Computed values

| Compound | System | Method | Remark | Result |
|---|---|---|---|---|
| C-substituted BP (F-43m, 1.56% C occupancy on the P site, 6.7×10²⁰ cm⁻³) | periodic doping, neutral charge state, lattice vectors held at pristine r2SCAN values, -43m symmetry at the dopant | DFT (r2SCAN) | not checked against measurements | mean radius R$_{1}$ of the first coordination shell of C 1.721 Å; displacement Δr of C relative to the host lattice site 0.00 Å; average nearest-neighbor distance of the replaced atom in the undoped crystal 1.964 Å |
| AlN (P63mc) with C on 2.78% of the Al sites (1.3×10²¹ cm⁻³) | periodic array of neutral dopants, at the undoped r2SCAN lattice, site symmetry m | DFT (r2SCAN) | not checked against measurements | mean radius R$_{1}$ of the first coordination shell of C 1.804 Å; minimum nearest-neighbor bond length d$_{min}$ of C 1.489 Å; longest bond distance from C to its first coordination shell 2.724 Å; displacement Δr of C relative to the host lattice site 0.59 Å; magnetic moment per impurity atom 1 μ_B; average nearest-neighbor distance of the replaced atom in the undoped crystal 1.891 Å |